DFT results

NbO, (110)-oriented slab, about 8 Å thick, with Sb for the outermost Nb | DFT-PBE | work function 3.6 eV
SrLa(11$\bar{2}$0) (space group No. 187), 3.9 Å film | DFT-PBE | work function 2.6 eV
NaCl-type SnSe(110), 10.5 Å film | DFT (LDA) (remark: doubtful) | work function 4.3 eV; vs lab value: SnSe (Pnma): work function 3.9 eV
VOTe(100) (space group No. 65), 9.6 Å film | DFT-PBE | work function 5.0 eV
HfTaSe$_{4}$ (space group No. 10), nanosheet, 2 layers | DFT-PBEsol | work function 4.9 eV
SrZrBi$_{2}$(11$\bar{2}$0) (space group No. 166), 6.5 Å film | DFT-PBEsol | work function 3.6 eV
bcc Fe(111), 5.6 Å film | DFT-PBEsol | work function 4.1 eV; vs lab value: work function 4.3 eV (single crystal, (111) face)
face-centered cubic Pt(110), 15.2 Å film | r2SCAN+rVV10 | work function 5.4 eV; vs lab value: work function 5.5 eV (single crystal, (110) face)
IrAl$_{3}$(010) (space group No. 12), 7.3 Å film | DFT-PBEsol | work function 4.5 eV
B20 CoSi (space group P213), (001) surface, 8.8 Å film | DFT-PBE | work function 4.5 eV; vs lab value: CoSi (P213): work function 4.87 eV (polycrystal)
Ta$_{3}$VSe$_{8}$ (space group No. 12), nanosheet, 2 layers | hybrid DFT (HSE06) (remark: doubtful: this k-mesh is coarse for a metal) | work function 5.0 eV
ZrTi$_{2}$N$_{3}$(110) (space group No. 139), 6.5 Å film | DFT-PBE | work function 2.6 eV
naquite (FeSi), (001) face, 13.3 Å film | DFT-PBEsol (remark: doubtful) | work function 4.7 eV
Th3B2C3 (space group P2/m), (110) surface, 13.0 Å film | DFT-PBEsol | work function 2.8 eV
HfTe5 (space group Cmcm), sheet, 2 layers | DFT (LDA) | work function 4.7 eV
HfCoNiSi$_{2}$(100) (space group No. 119), 5.6 Å film | DFT (LDA) | work function 4.6 eV